DFT results

1. GaS2 (space group P-1): r2SCAN+rVV10 formation energy per atom -0.56 eV per atom
2. lithium orthoniobate (space group P2/c): r²SCAN maximum phonon frequency 830 1/cm, highest long-wavelength LO phonon frequency ω_LO 830 1/cm, mean phonon frequency 377 1/cm, equivalent Debye temperature for the first phonon frequency moment 723 K, largest gap in the vibrational density of states (VDOS) 0 1/cm, ZPE 70.1 meV/atom